DFT results

Formula	Space group	Case	Functional	m<sub>h</sub>* (harmonic average over directions) [m0]
C22H12S2	P21	at 4 GPa	r2SCAN+D3(BJ)	1.759